Simulation summary

When As2 Ca1 Fe1 Li1 (space group P2$_1$/c, monoclinic) is calculated with DFT-r2SCAN, the CBM effective mass is 1.24 m0. When Cs1 F7 Ge2 (space group P2, monoclinic) is calculated with DFT-HSE06, the calculated band gap E$_g$ is 5.71 eV. We ran DFT-r2SCAN on Pd5 Se2 Tl3 (space group I4/mmm, tetragonal) and found that its line resistivity at 8 nm linewidth and 300 K (square cross-section, r2SCAN) is 47.9 micro-ohm cm. When LiBF$_4$ (lithium tetrafluoroborate) (space group Cmcm, orthorhombic) (ion: Li, by: vacancy, directions: 1) is calculated with a learned potential (on structures that it relaxed and DFT didn't), the Li vacancy migration barrier from a machine-learned potential is 0.14 eV. We ran r2SCAN+D4 on Cl4 O3 Ta2 (space group C2/m, monoclinic) (remark: without LO-TO splitting) and found that its highest optical phonon frequency at Γ is 837 cm⁻¹. We ran DFT-r2SCAN on Bi6 O12 W1 (space group R$\bar{3}$, rhombohedral) and found that its calculated band gap E$_g$ is 2.71 eV. When Ba1 Ge1 In3 (space group I4mm, tetragonal) is calculated with DFT-r2SCAN, the net spin moment is 0.00 μB per atom. We ran DFT-r2SCAN on Sr(ClO$_2$)$_2$ (strontium chlorite) (space group Ccce, orthorhombic) and found that its ε$_∞$ is 2.92. When RbLiCl2 (space group Cmcm) is calculated with r2SCAN+rVV10, the formation energy is -2.20 eV atom⁻¹. When Be1 K1 Sb1 (space group P$\bar{6}$m2, hexagonal) (temperature: 300, grain: 50) is calculated with Boltzmann equation in r2SCAN, the average κ$_L$ at room temperature (BTE, r2SCAN) is 8.42 W m⁻¹ K⁻¹, the minimum principal component of κ$_{ph}$(300 K) from the BTE at the r²SCAN level is 2.09 W m⁻¹ K⁻¹, the ratio of largest to smallest principal lattice thermal conductivity at room temperature from the phonon Boltzmann equation at the r²SCAN level is 5.55, the mean relative phonon linewidth at room temperature (BTE, r2SCAN) is 1.0 %, the relative coherence contribution to the lattice thermal conductivity at room temperature (BTE, r2SCAN) is 0.0 % and the κ$_L$ (r2SCAN, T = 300 K, grain size 50 nm) is 4.2 W m⁻¹ K⁻¹. When Al1 Ba1 H6 Na1 (space group F$\bar{4}$3m, cubic) is calculated with DFT-r2SCAN (remark: without LO-TO splitting), the highest optical phonon frequency at Γ is 1546 cm⁻¹. We ran DFT-PBEsol on Ca1 P1 Pd3 (space group Pm$\bar{3}$m, cubic) (wavelength: 800, thickness: 10) and found that its b* component in CIE L*a*b* color space is -3, its C* is 3, its flat-surface absorptance averaged over the solar spectrum is 53 %, its T$_{vis}$ (daylight, 10 nm thick film) is 43 %, its spectral bandwidth of optical hyperbolicity is 0.00 eV and its polarization-dependent reflectance difference (800 nm) is 0 points. We ran r2SCAN+rVV10 on Br4 Cl2 Mg1 Zr1 (space group C2, monoclinic) and found that its formation energy is -1.82 eV atom⁻¹. We ran r2SCAN+rVV10 on TlInSe$_2$ (thallium indium diselenide) (space group C2/m, monoclinic) and found that its net spin moment is 0.00 μB per atom. We ran r2SCAN+rVV10 on BaSn2 (space group P-3m1) and found that its net spin moment is 0.00 μB per atom. We ran DFT-r2SCAN on O4 Sb1 Sc1 (space group Cmmm, orthorhombic) (temperature: 300) and found that its fractional four-phonon contribution to the inverse lifetime of heat-carrying phonons at room temperature from Boltzmann transport theory at the r2SCAN level is 4 % and its Λ$_{50}$ at room temperature (phonon BTE, r2SCAN) is 63.5 nm. We ran a calculation of effective masses (r2SCAN on HSE06+D3's structure, without spin-orbit coupling) on Cl1 Lu1 Te1 (space group Cmcm, orthorhombic) and found that its minimum eigenvalue of the hole effective-mass tensor is 0.19 m0, its hole effective mass in the heaviest direction is 3.13 m0, its vertical energy spacing from the valence band edge to the next band below is 1.00 eV, its minimum energy separation to the next conduction band for states near the CBM is 0.15 eV and its smallest separation ΔE$_{min}$ to the next band for near-edge hole states is 0.90 eV. We ran r2SCAN+rVV10 on WMoO6 (space group R3) and found that its crystal density is 6.07 g/cm^3, its energy relative to competing phases is 20 meV/atom and its crystal binding energy relative to isolated atoms is 6.13 eV atom⁻¹. When Mg3Pd2AuH3 (space group P2/m) is calculated with DFT-r2SCAN, the crystal density is 7.34 g/cm^3, the energy relative to competing phases is 43 meV/atom, the crystal binding energy relative to isolated atoms is 3.05 eV atom⁻¹ and the density of states at the Fermi level is 0.19 per eV per atom. We ran Boltzmann equation in r2SCAN on scheelite-type NaTcO4 (space group I41/a) (temperature: 300) and found that its isotropic average of the lattice thermal conductivity at room temperature at the r2SCAN level is 0.91 W m⁻¹ K⁻¹, its minimum principal component of κ$_{ph}$(300 K) from the BTE at the r²SCAN level is 0.84 W m⁻¹ K⁻¹, its ratio of largest to smallest principal lattice thermal conductivity at room temperature from the phonon Boltzmann equation at the r²SCAN level is 1.13, its mean relative phonon linewidth at room temperature (BTE, r2SCAN) is 6.5 % and its relative coherence contribution to the lattice thermal conductivity at room temperature (BTE, r2SCAN) is 27 %. We ran an independent-particle absorption spectrum (r2SCAN, shifted to HSE06's gap) on Ca$_2$NH (calcium nitride hydride) (space group R$\bar{3}$m, rhombohedral) (gap: HSE06, wavelength: 589, thickness: 500) and found that its calculated absorption onset relative to the band gap is 0.29 eV, its difference in optical absorption threshold between polarizations is 0.06 eV, its optical absorption coefficient α at 589 nm is 0.00 per μm, its maximum theoretical power conversion efficiency (PCE) of a solar absorber layer 500 nm thick is 2.6 %, its index of refraction at 589 nm is 2.29 and its optical birefringence at 589 nm is 0.104. We ran DFT-r2SCAN on CsCl-type LuPd and found that its formation energy is -0.94 eV atom⁻¹. We ran DFT-r2SCAN on Au1 Sb1 Ti6 (space group Pm$\bar{3}$, cubic) and found that its formation energy is -0.41 eV atom⁻¹. When O8 Pb2 Pt3 (space group R$\bar{3}$m, rhombohedral) is calculated with DFT-r2SCAN, the crystal density is 9.73 g/cm^3 and the crystal binding energy relative to isolated atoms is 4.32 eV atom⁻¹.